Computed values

At the r2SCAN meta-GGA level, cubic PtRuAl2 (Fm-3m) shows a density of 10.73 g/cm³, a mean distance to the nearest neighbour of 2.601 Å, a lattice constant a of 6.007 Å and a mean distance from the Ru site to its 8 nearest neighbours of 2.601 Å.
At the DFT (PBEsol) level, cubic TaRh2Zn (Fm-3m) shows a volume of 14 Å³/atom.
According to DFT (PBEsol), rhombohedral Be3Zn2S5 (R3m) has a volume of 16 Å³/atom.
At the r²SCAN+D3(BJ)-ATM level, trigonal SrGeSeO6 (P312) shows a mean electron mass of 0.58 m_e.
According to optB88-vdW, monoclinic K3NaCu2As2 (Pm) has a volume of 26 Å³/atom.
At the HSE06 hybrid DFT level, trigonal Ga2InN2As (P3m1) shows a density of states within about 0.2 eV of the Fermi level of 0.087 states/eV per atom.
According to HSE06 hybrid DFT, orthorhombic SeO2 (P2_12_12_1) has a theoretical band gap of 4.7 eV.
At the r2SCAN meta-GGA level, tetragonal Ni2GaSi (P4/mmm) shows a phonon-limited resistivity at 300 K of 11 μΩ cm.
At the DFT-LDA level, rhombohedral CaAgSeCl (R-3m) (remark: without LO-TO splitting) shows a top optical phonon of 260 cm-1.
According to DFT (PBEsol), triclinic ZnSiO3 (P-1) has a static permittivity of 7.
At the DFT-LDA level, CuAl2Se3I (Cm) (at 8 GPa) shows a volume of 21 Å³/atom.
According to BLYP+D4+SOC, trigonal FrCu3S2 (P-3m1) has an energy of formation of -0.5 eV/atom.
At the Hartree-Fock level, trigonal MgHgZnSe3 (P3m1) (-1% biaxial strain in the (11-20) plane) shows a theoretical smallest direct gap of 7.017 eV.
According to r2SCAN meta-GGA, monoclinic In3YSb2Te6 (Cm) has a hole mass (harmonic mean over directions) of 0.707 m_e, a shear modulus (Hill average) of 11.65 GPa, a Young's modulus (Hill average) of 29.18 GPa, a highest zone-centre vibration of the computed cell of 164.4 cm⁻¹, an energy of mixing from InYTe2 and InSbTe2 in the R3m structure of 5.465 meV/atom and a Poisson's ratio (Hill average) of 0.252.
According to HSE06 hybrid DFT, monoclinic SrSnSe2 (Cm) has a theoretical smallest direct gap of 0.782 eV.
At the HSEsol level, tetragonal LaMnSi (P4/nmm) shows a net moment of 1.1 μB/atom. In experiments on LaMnSi (P4/nmm), the saturation moment per atom is 0.08 μB (PbFCl type).
According to DFT (PBEsol), tetragonal LaTi2GaC (P4/mmm) has a lowest optical phonon at the zone centre (negative if imaginary) of -127.2 cm⁻¹.
According to r2SCAN meta-GGA, CO2 (C2) has a shortest distance from O to its first shell of neighbours of 1.368 Å and a longest distance from O to its first shell of neighbours of 1.409 Å.
According to r2SCAN meta-GGA, cubic CoNi3Si8 (Pm-3m) (-2.25% uniaxial strain along [110]) has a density of states within about 0.4 eV of the Fermi level of 0.138 states/eV per atom, an energy relative to the unstrained cell of 4.289 meV/atom and a uniaxial stress, positive in tension of -5.118 GPa.
At the r2SCAN meta-GGA level, rhombohedral InGaSe2 (R3m) shows a volume of 24 Å³/atom.
At the r²SCAN0+SOC level, monoclinic KRb3Zn2Se4 (Cm) shows a theoretical band gap of 4.0 eV.
At the r2SCAN meta-GGA level, tetragonal VRh2Pd (P4/mmm) shows a density of 11.00 g/cm³, a mean distance to the nearest neighbour of 2.672 Å, a lattice constant a of 3.842 Å, a lattice constant c of 3.714 Å and a mean distance from the Pd site to its 12 nearest neighbours of 2.687 Å.
At the HSE06+BSE level, wurtzite AlN (P63mc) shows a refractive index at 589 nm with excitons of 2.208. As measured, it has a refractive index of 2.2.
According to HSE06+D3(BJ), trigonal TiSnS2Te2 (P3m1) (on the lattice of ZrSnS2Te2) has a theoretical band gap of 0.0 eV.
According to r2SCAN meta-GGA, 4H-ZnS (P6_3mc) (+1.2% uniaxial strain along [11-20]) has a lattice constant a of 3.806 Å, a lattice constant c of 12.44 Å, a density of 4.113 g/cm³, a mean distance to the nearest neighbour of 2.334 Å, a shortest distance from S to its first shell of neighbours of 2.334 Å and a longest distance from S to its first shell of neighbours of 2.341 Å. As measured, unstrained ZnS (4H, P63mc) has a = 3.814, c = 12.46 Å. As measured, unstrained ZnS (β, hexagonal 6mm, P63mc) has a density of 4.1 g/cm³ (single crystal).
At the MACE-MPA-0 (machine-learned potential) level, Cs2K2TiTe4 (C222) shows an energy of formation of -1.0 eV/atom.
At the DFT (PBEsol) level, hexagonal IrRh (P-6m2) shows a density of states within about 0.2 eV of the Fermi level of 1.395 states/eV per atom, a mean Fermi velocity of 4.306 10⁵ m/s, a shear modulus (Hill average) of 141.5 GPa, a Young's modulus (Hill average) of 373.2 GPa, an elastic constant C11 of 579.4 GPa and an elastic constant C12 of 212.6 GPa.
According to DFT (PBEsol), scheelite SrWO4 (-1.5% uniaxial strain along [110]) has an energy relative to the unstrained cell of 1.037 meV/atom and a uniaxial stress, positive in tension of -1.522 GPa.
According to PBEsol+DMFT, Hf3ScCo2 (Fmm2) has a largest lasting moment of a d shell in the paramagnet of 0.102 μB, a largest instantaneous moment of a d shell of 1.429 μB and a mass enhancement of the quasiparticles of 1.097.
At the r²SCAN+D3(BJ)-ATM level, rhombohedral CsK2Ag3Sb2 (R-3m) (remark: doubtful) shows a hole mass (harmonic mean over directions) of 0.561 m_e.
According to r2SCAN meta-GGA, hexagonal Ni3In (P6_3/mmc) (+3% biaxial strain in the (11-20) plane) has a lattice constant a of 5.376 Å, a lattice constant c of 4.310 Å, a density of 9.212 g/cm³, a mean distance to the nearest neighbour of 2.507 Å, a shortest distance from Ni to its first shell of neighbours of 2.481 Å and a longest distance from Ni to its first shell of neighbours of 2.896 Å. In the lab, unstrained Ni3In (γ, D0_19, P63/mmc) shows a = 5.332, c = 4.234 Å.
According to r2SCAN meta-GGA, monoclinic SrO2 (C2/c) (-0.75% biaxial strain in the (001) plane) has a lowest optical phonon at the zone centre (negative if imaginary) of 107.6 cm⁻¹, a mean lattice thermal conductivity at 300 K of 4.124 W/(m K) and a mean lattice thermal conductivity at 300 K with a single isotope of each element of 4.130 W/(m K).